First-principles data

DD-r2SCAN run on β-Ga2O3, C-Si pair (CO–SiGa), lowest-energy configuration for each charge state (remark: the pair may not be bound; not checked against measurements) finished: lowest principal value of the elastic dipole (positive if it expands the crystal) (charge +1, Fermi level at the valence band top) = -12.6 eV, middle principal value of the elastic dipole (positive if it expands the crystal) (charge +1, Fermi level at the valence band top) = 4.3 eV, highest principal value of the elastic dipole (positive if it expands the crystal) (charge +1, Fermi level at the valence band top) = 6.2 eV
r²SCAN run on bixbyite In2O3 (Ia-3), S substituting for O (SO), lowest-energy configuration for each charge state (remark: not checked against measurements) finished: lowest principal value of the elastic dipole (positive if it expands the crystal) (charge 0) = 10.8 eV, middle principal value of the elastic dipole (positive if it expands the crystal) (charge 0) = 12.9 eV, highest principal value of the elastic dipole (positive if it expands the crystal) (charge 0) = 19.9 eV
r²SCAN run on beta-Si3N4, B-O pair (BSi–ON), lowest-energy configuration for each charge state (remark: not checked against measurements) finished: lowest principal value of the elastic dipole (positive if it expands the crystal) (charge 0) = -14.3 eV, middle principal value of the elastic dipole (positive if it expands the crystal) (charge 0) = -8.9 eV, highest principal value of the elastic dipole (positive if it expands the crystal) (charge 0) = 1.5 eV
DD-r2SCAN run on wurtzite GaN (P63mc), P on Ga's site, in its lowest form at each charge (remark: not checked against measurements) finished: lowest principal value of the elastic dipole (positive if it expands the crystal) (charge +2, Fermi level at the valence band top) = -10.5 eV, middle principal value of the elastic dipole (positive if it expands the crystal) (charge +2, Fermi level at the valence band top) = -4.8 eV, highest principal value of the elastic dipole (positive if it expands the crystal) (charge +2, Fermi level at the valence band top) = -4.8 eV